First-principles data

clean TiN(100) surface, Cl atom (in Cl3Si; bonded to Si, and to Ti of the surface; one of 2 alike) of reacted SiCl4 (split into Cl3Si (on Ti) and Cl (on Ti)), coverage 0.86 per nm² by r²SCAN ΔSCF on r²SCAN+rVV10 geometries (remark: its lab check passed, but had no case like this; other products may be lower) -> EB(Cl 2p3/2) (EF = 0, calibrated to one experimental line) 199.82 eV
bare amorphous InGaZnO4, surface In atom (bonded to 4 O, and to O of the adsorbate; 1.2 Å below the adsorbate-free surface's top heavy atom) beside reacted hexafluoroacetylacetone (enol) (split into C5HF6O2 (on In and Zn) and H (on O)), coverage 0.86 per nm² by HSE06 ΔSCF on r²SCAN+rVV10 geometries (remark: its lab check passed, but had no case like this; one small patch, and a learned potential made the glass; other products may be lower) -> binding energy offset of the indium 3d5/2 photoemission peak from the substrate's own peak 0.58 eV
surface reaction CH3C(O)CHCHCHC_ads → CH3C(O)CHCCHC_ads + H_ads on single-crystal Ru(0001) by RPBE//rev-vdW-DF2 -> activation energy from the adsorbed reactant 0.33 eV
amorphous In-Zn oxide (In:Zn = 2:1), O atom (bonded to 2 In and 2 Zn at 1.92 to 2.36 Å), defect-free, quenched sample 2 by r2SCAN (remark: such values missed their lab check; a learned potential made the glass) -> ¹⁷O C_Q -2.66 MHz, EFG tensor asymmetry 0.20
dissociation of adsorbed SiCl2F2 into SiCl2F* and F* on Si-terminated t-WSi2(112) (tetragonal) by r²SCAN+rVV10//rev-vdW-DF2 (remark: not checked against measurements) -> reaction energy at infinite separation of the adsorbed species -1.30 eV
AgMo6Se8 (R-3), r2SCAN structure by LAK -> Sharvin conductance per unit area through the (0001) plane 0.201 ×10¹⁵ S/m², Sharvin conductance per unit area through the (10-10) plane 0.183 ×10¹⁵ S/m², Sharvin conductance per unit area through the (11-20) plane 0.180 ×10¹⁵ S/m², Sharvin conductance per unit area through the (10-11) plane 0.183 ×10¹⁵ S/m²
amorphous indium gallium zinc oxide with an atomic ratio of In:Ga:Zn = 4:2:3, O atom (neighbours Zn at 1.86 Å (which has 4 O), Zn at 1.88 Å (4 O), In at 2.05 Å (5 O); 2.45 Å from the defect) at interstitial H (charge -1; as H on metal; nearest metals In at 1.9 Å, In at 2.1 Å, In at 3.0 Å, Zn at 3.3 Å and Ga at 3.6 Å) by HSE06 ΔSCF on r²SCAN geometries (remark: not checked against measurements; a learned potential made the glass; usually not the lowest form at this charge; without the cell's charged background, about 0.2 eV higher per unit of positive charge) -> EB(O 1s) − ⟨EB(O 1s, defect-free film)⟩ -0.68 eV
SiH(NMe2)3 adsorbed on bare θ-TaN(0001), ending in Ta, coverage 1.12 per nm², intact by r²SCAN+rVV10 (remark: this method missed its lab check; the surface is metastable, as it has a lower form; at best metastable, as a reacted form is lower in r2SCAN+rVV10) -> E_ads (negative for stable adsorption) -2.47 eV
tetragonal HfO2 (P42/nmc), clamped to the polar phase's (101) plane at 0% biaxial strain, in its own lowest orientation by PBEsol (remark: not checked against measurements) -> short lattice constant of the pseudocubic cell 5.018 Å, intermediate axis length of the pseudocubic unit cell 5.053 Å, maximum pseudocubic lattice parameter 5.176 Å
an isolated pair of neutral Sb and Re atoms, lowest electronic state found, relative to the separate atoms by scalar-relativistic LDA (remark: not checked against measurements; lacks spin-orbit coupling, which matters here) -> V(r = 1.8 Å) 5.133 eV, V(r = 2 Å) -1.163 eV, V(r = 2.2 Å) -3.332 eV, V(r = 2.4 Å) -3.618 eV
ruthenium monosilicide (RuSi) (No. 221), Cl_i defect by PBEsol + defect scattering theory (remark: not checked against measurements; may not be converged with the cell's size) -> residual resistivity per atomic percent in the dilute limit 23.2 μΩ cm per at.%
stack of amorphous HfO2 between TaN(001) electrodes with 4.8 extra O atoms/nm², interface 1 by PBEsol (remark: one small model of the interface; the same calculation in HSE06 failed its lab check) -> n-type Schottky barrier height (metal Fermi level to oxide CBM) 1.10 eV
splitting of chemisorbed CH2NH2 into adsorbed CHNH2 and a hydrogen adatom on Si-terminated TaSi2(10-12) by rev-vdW-DF2 (remark: this method missed its lab check) -> activation energy from the adsorbed reactant 1.23 eV
GaN(0001) slab with its topmost Ga atoms present as 75% Ga–OH and 25% Ga–H2O, band of the Ga-O stretch of OH2 bonded to Ga (mixed with the torsion of OH bonded to Ga; 3 modes per cell), 1.0 nm² cell by r²SCAN+rVV10 (remark: not checked against measurements; the slab has an unscreened polarization field) -> surface-normal component of the infrared intensity per cell 14 km/mol
gaseous AlMe2(NHMe), name: dimethyl(methylamido)aluminium by ωB97X-D3(BJ) -> Al–C distance (center to ligand) 1.954 Å, r(Al-N) 1.777 Å, θ(C–Al–C) 124 °, bond angle ∠(C–Al–N) 118 °
copper dialuminide (CuAl2) (No. 140), Ir_Cu defect by LAK + defect scattering theory (remark: not checked against measurements) -> orientationally averaged specific residual resistivity (dilute limit) 5.37 μΩ cm per at.%
surface reaction CH2CCHC(ads) → CH2CCC(ads) + H(ads) on ScSi(010) with mixed Sc/Si termination (c < a < b) by rev-vdW-DF2 (remark: not checked against measurements) -> reaction energy at infinite separation of the adsorbed species 0.24 eV
amorphous indium gallium zinc oxide with an atomic ratio of In:Ga:Zn = 2:2:1, O atom (bonded to 2 In and 1 Zn at 1.89 to 2.06 Å), defect-free, quenched sample 6 by r2SCAN (remark: such values missed their lab check; a learned potential made the glass) -> ¹⁷O C_Q 5.45 MHz, EFG tensor asymmetry 0.59
otherwise H-covered Ge(110), band of the antisymmetric deformation of SiH3 bonded to Ge (2 modes per cell) at the reacting site before the step SiH3* → SiH* + H2(g) (at two bonded surface atoms (Ge-SiH3 and Ge-H)), 1.4 nm² cell by rev-vdW-DF2 (remark: not checked against measurements) -> surface-normal component of the infrared intensity per cell 3.7 km/mol
one V atom on a perfect, vacancy-free 1H-MoTe2 ML sheet (freestanding) by HSE06+rVV10 on r²SCAN+rVV10 geometries (remark: not checked against measurements; assumes that the spin changes freely) -> through-plane migration barrier across the sheet from the deepest site 3.24 eV
Al vacancy on Au-terminated fluorite AuAl2(100), ideal cut, lowest-energy termination by r2SCAN (remark: this method missed its lab check on pure metals' adatoms; its lowest form is 2 × Al vacancy plus Al adatom; a lower form of the defect may exist; this ideal face wouldn't be stable in equilibrium) -> migration energy Em 0.74 eV, E_f + Em, stoichiometric, 300 °C 1.02 eV, migration barrier counted from the lowest metastable state on its path 0.44 eV, saddle-point energy relative to the unreconstructed defect 0.44 eV
one Mo atom filling a single Ir vacancy 4.4 Å beneath the Al/Ir-terminated (110) facet of IrAl by rev-vdW-DF2 -> Δz of Mo from the topmost clean-surface atoms (positive outward) -4.38 Å, Mo displacement from the ideal lattice site 0.05 Å, shortest d(Mo–Al) 2.60 Å, shortest d(Mo–Ir) 3.01 Å, QTAIM charge of Mo -1.19 e, largest atomic displacement in the host lattice 0.07 Å
the second transition state in the aqueous cleavage of the Si-Si bond of SiH(SiH3)2-SiH3 (a cluster model of silicon) by H2F3⁻, 3 further explicit waters, etchant at 1 mol/L, associative path; at this point: Si-Si breaks and 2 H transfers by B3LYP-D4/C-PCM -> silicon–silicon separation along the bond to the leaving group 3.553 Å, magnitude of the imaginary wavenumber 505 cm-1
Mo(110) with one threefold-site O atom per two top-layer Mo atoms (2×1 periodicity), C atom (bonded to 3 H and Si; one of 3 alike) of intact adsorbed SiMe3Cl, coverage 0.89 per nm² by PBEsol ΔSCF on r²SCAN+rVV10 geometries (remark: not checked against measurements; at best metastable, as a reacted form is lower; the hole is probably overscreened in this small cell) -> C 1s core-electron binding energy shift (ΔCEBE) from C attached to 3 H and one Si in an isolated Si(CH3)3Cl molecule after adding the work function of the surface without adsorbate -0.68 eV